DFT results

monoclinic C$_5$H$_5$BrIN (P2$_1$/m, #11) by rVV10 => calculated smallest valence-to-conduction band gap at the same k-point 2.066 eV
InAl3P4 (Amm2), +1% biaxial strain in the (100) plane by r2SCAN0 => calculated smallest valence-to-conduction band gap at the same k-point 2.968 eV
monoclinic ScSb$_3$Se$_4$Te$_2$ (Cm, #8) by GW (G₀W₀@r2SCAN) => calculated smallest valence-to-conduction band gap at the same k-point 1.180 eV
double perovskite tricalcium tungstate, +2.4% [100] uniaxial strain by LC-ωPBE => calculated smallest valence-to-conduction band gap at the same k-point 10.26 eV, median energy of optical excitations 15.74 eV